Computed values

the gas-phase ligand exchange Ta(CH3)3Cl2 + AlH3 → TaH(CH3)3Cl + AlH2Cl was studied in CCSD(T)//ωB97X-D3(BJ) (remark: not checked against measurements), where its enthalpy change from reactants to products at 298 K equals 20.1 kJ mol⁻¹.

Within CCSD(T)//PBE0-D3(BJ), the gas-phase reaction MoCp2Cl2 → MoCpCl2 + Cp (remark: not checked against measurements) is found to have a molar enthalpy of reaction at 298 K of 288.9 kJ mol⁻¹.

Within PW6B95-D3(BJ)//ωB97X-D3(BJ), the gas-phase reaction MoCl5 + cyclo[NHSiH2NHSiH2] → Mo(NHSiH2NHSiH2Cl)Cl4 (second reactant: a molecular model of a silazane ring of two Si; surface modeled: silicon nitride) (remark: not checked against measurements; a structure keeps a stray imaginary mode) is found to have an enthalpy change from reactants to products at 298 K of -155.0 kJ mol⁻¹.

Within ωB97M-V//ωB97X-D3(BJ), the oxidative addition reaction Ru(CH2CHCHCH2)(CO)2 + HI → RuH(CH2CHCHCH2)I(CO)2 in the gas phase (remark: this method missed its lab check on transition metals' reaction enthalpies; a species has a lower, rearranged form; the path may end in a higher isomer of the product) is found to have an enthalpy change from reactants to products at 298 K of -149.6 kJ mol⁻¹, a ΔGr at 1 bar and 100 °C of -90.2 kJ mol⁻¹, a ΔGr at 1 bar and 200 °C of -73.9 kJ mol⁻¹, a ΔGr at 1 bar and 300 °C of -57.7 kJ mol⁻¹ and a ΔGr at 1 bar and 400 °C of -41.5 kJ mol⁻¹.

the gas-phase reaction Al(C2H5)2(EtCp) → Al(cyclo[C(CH2)CHCHCHCH])(C2H5)2 + CH3 was studied in PBE0-D3(BJ) (remark: not checked against measurements), where its molar enthalpy of reaction at 298 K equals 307.4 kJ mol⁻¹ and its molar reaction entropy at 298 K, 1 bar equals 171 J/(mol K).

Within CCSD(T)//ωB97X-D3(BJ), the protolytic ligand substitution of AlCl3(g) with CH3CH(CH3)OH(g) that produces Al(CH3CH(CH3)O)Cl2(g) and releases HCl(g) is found to have an enthalpy change from reactants to products at 298 K of 11.4 kJ mol⁻¹.

the gas-phase oxidative addition Ir(MeCp) + CH3OH → IrH(CH3O)(MeCp) was studied in r²SCAN-D4//ωB97X-D3(BJ) (remark: the same calculation in ωB97M-V missed its lab check on transition metals' reaction enthalpies; strong spin-orbit coupling is left out), where its enthalpy change from reactants to products at 298 K equals -287.6 kJ mol⁻¹.

Within r²SCAN-D4//ωB97X-D3(BJ), the gas-phase reaction Ru(EtCp)(dmpd) + C6H5OH → Ru(OC6H5)(EtCp) + Hdmpd (second reactant: a molecular model of a phenolic hydroxyl; surface modeled: an oxidised carbon mask, or a resist; Hdmpd: 2,4-dimethyl-1,3-pentadiene, dmpd: 2,4-dimethylpentadienyl) (remark: not checked against measurements; the new group bends back onto the metal, which a surface may not allow) is found to have an enthalpy change from reactants to products at 298 K of 135.2 kJ mol⁻¹.

Within ωB97M(2)//PBE0-D3(BJ), the gas-phase reaction WH6 + H2O → WH5(OH) + H2 (remark: not checked against measurements) is found to have a reaction enthalpy change, ΔH_rxn (298 K) of -149.3 kJ mol⁻¹.

the gas-phase reaction Ru(EtCp)(dmpd) → Ru(dmpd) + EtCp (dmpd: 2,4-dimethylpentadienyl) was studied in ωB97M(2)//PBE0-D3(BJ) (remark: not checked against measurements; far from the other functionals), where its molar enthalpy of reaction at 298 K equals 562.4 kJ mol⁻¹.

Within CCSD(T)//ωB97X-D3(BJ), the gas-phase ligand exchange TaF5 + SiH3N(CH3)2 → Ta(N(CH3)2)F4 + SiH3F (remark: not checked against measurements) is found to have an enthalpy change from reactants to products at 298 K of -38.4 kJ mol⁻¹.

Within PBE0-D3(BJ), the gas-phase reaction IrCp(C2H4)2 + NH3 → Ir(NH2)(C2H4)2 + CpH (remark: not checked against measurements) is found to have a reaction enthalpy change, ΔH_rxn (298 K) of 217.7 kJ mol⁻¹ and a ΔS of reaction at T = 298 K and p = 1 bar of 38 J/(mol K).